{"compound": "K₂SiSeS₂", "space_group": "C2/m, monoclinic", "method": "r2SCAN+rVV10", "volume per atom [Å3/atom]": 27.9}